{"compound": "SmCo4B4", "space_group": "P42/n", "method": "DFT (r2SCAN)", "remark": "4f moments left out; the magnetic order is undecided", "net magnetization [μB per atom]": 0.00}
{"compound": "Zr2Te5", "space_group": "C2/m, no. 12", "method": "r²SCAN+rVV10", "calculated energy band gap [eV]": 0.00}
{"compound": "Y8MnFe4Sc2GaO24", "space_group": "I41, no. 80", "method": "hybrid DFT (HSE06)", "calculated smallest direct band-gap energy Eg,dir [eV]": 2.76, "calculated band gap including spin-orbit coupling [eV]": 2.73}
{"compound": "InWO3", "space_group": "C2/m, no. 12", "method": "DFT (r2SCAN)", "net magnetization [μB per atom]": 0.00}
{"compound": "Be2AlPN4", "space_group": "Pmn21, no. 31", "method": "DFT (r2SCAN)", "net magnetization [μB per atom]": 0.00}
{"compound": "KSrMnRuO6", "space_group": "F-43m, no. 216", "method": "hybrid DFT (HSE06)", "calculated energy band gap [eV]": 0.87}
{"compound": "Nb3SbS6", "space_group": "P-1, no. 2", "method": "r²SCAN+rVV10", "remark": "the magnetic order is undecided", "max. atomic moment [Bohr magnetons]": 0.24, "net magnetization [T]": 0.00, "Fermi-level spin polarization magnitude [%]": 0.00}
{"compound": "CaMgFe4O8", "space_group": "P-31m", "method": "hybrid DFT (HSE06)", "max. atomic moment [Bohr magnetons]": 3.66, "net magnetization [T]": 0.00, "E(lowest non-FM order) − E(FM) [meV per magnetic atom]": -329}
{"compound": "β-Ca2SiO4", "space_group": "P21/c", "method": "DFT (r2SCAN)", "calculated smallest direct band-gap energy Eg,dir [eV]": 5.64}
{"compound": "Cs2Se2O7", "space_group": "P21, no. 4", "method": "DFT (r2SCAN)", "formation enthalpy [eV atom⁻¹]": -1.21}
{"compound": "RbAgMoS4", "space_group": "I-4, no. 82", "method": "hybrid DFT (HSE06)", "calculated energy band gap [eV]": 2.11}
{"compound": "InV3O8", "space_group": "C2, no. 5", "system": "transition: Néel", "method": "HSE06 fit to orders", "mean-field T_N from exchange constants fitted to magnetic orderings in HSE06 [K]": 52, "θCW (HSE06, fit to magnetic configurations) [K]": -33, "spin-wave bandwidth (HSE06, total-energy mapping) [meV]": 10, "HSE06 magnon velocity vm by the energy-mapping method [km/s]": 2.8}